First-principles data

Mo(110)-(2×1) with 0.5 ML of O in threefold hollow sites, surface Mo atom (bonded to 2 O and 10 Mo, and to S of the adsorbate; 1.1 Å below the adsorbate-free surface's top heavy atom) beside reacted H2S (split into SH (on Mo) and H (on Mo)), areal coverage of 0.89 per square nanometer; PBEsol ΔSCF on r2SCAN+rVV10 geometries (remark: other products may be lower); Fermi-referenced Mo 3d5/2 XPS binding energy calibrated to a single measured peak: 228.24 eV; Mo 3d5/2 CLS relative to the substrate component: 0.35 eV